DFT results

Within PBEsol, VMoO2 [R-3m] is found to have a lattice parameter a of 2.697 Å, a lattice constant c of 19.72 Å, a calculated density of 7.173 g/cm^3 and a mean distance to the closest neighbouring atom of 2.002 Å. BaCaAu₂Ag₂ intermetallic [P-3m1] (2 GPa) was studied in r2SCAN, where its lattice parameter a equals 4.751 Å, its lattice constant c equals 7.605 Å, its calculated density equals 8.792 g/cm^3, its mean distance to the closest neighbouring atom equals 2.939 Å, its min. Ba–1NN distance equals 3.522 Å and its first-shell Ba bond distance (max.) equals 3.802 Å. Within HSE06+D3, AtCaF [P4/nmm] is found to have a lattice parameter a of 4.044 Å, a lattice constant c of 9.577 Å, a calculated density of 5.704 g/cm^3, a mean distance to the closest neighbouring atom of 2.706 Å and a mean F–neighbor distance (4 nearest neighbors) of 2.376 Å. Within r2SCAN+D3(BJ), skippenite (Bi₂Se₂Te) [R-3m] (ε_biax = +1.5% in the (0001) plane) is found to have a lattice parameter a of 4.296 Å, a lattice constant c of 29.30 Å, a calculated density of 7.483 g/cm^3, a mean distance to the closest neighbouring atom of 2.955 Å, a min. Bi–1NN distance of 2.882 Å and a first-shell Bi bond distance (max.) of 3.245 Å. Measurements on unstrained Bi2Se2Te (skippenite, R-3m) find a density of 7.94 g/cm³ (calculated from X-ray cell). Measurements on unstrained Bi2Se2Te (tetradymite type, R-3m) find a = 4.218, c = 29.24 Å. CsScS2 [R3m] was studied in r2SCAN, where its lattice parameter a equals 3.870 Å, its lattice constant c equals 24.05 Å, its calculated density equals 3.864 g/cm^3, its mean distance to the closest neighbouring atom equals 2.826 Å and its mean Sc–neighbor distance (6 nearest neighbors) equals 2.630 Å. MgIr₃ intermetallic [Imm2] (ε_biax = -2.25% in the (001) plane) was studied in r2SCAN, where its lattice parameter a equals 2.687 Å, its cell length b equals 8.604 Å, its lattice constant c equals 4.843 Å, its calculated density equals 17.83 g/cm^3, its mean distance to the closest neighbouring atom equals 2.633 Å and its min. Mg–1NN distance equals 2.627 Å. Within r2SCAN, Sn3Ge2SiN8 [R3m] is found to have a lattice parameter a of 6.057 Å, a lattice constant c of 14.80 Å, a calculated density of 6.795 g/cm^3, a mean distance to the closest neighbouring atom of 1.929 Å, a min. N–1NN distance of 1.783 Å and a first-shell N bond distance (max.) of 2.143 Å. Within r2SCAN, InGa₂AlO₆ (indium gallium aluminum oxide) [R-3] (5 GPa) is found to have a lattice parameter a of 5.129 Å, a lattice constant c of 13.47 Å, a calculated density of 6.126 g/cm^3, a mean distance to the closest neighbouring atom of 1.912 Å, a min. O–1NN distance of 1.884 Å and a first-shell O bond distance (max.) of 2.174 Å.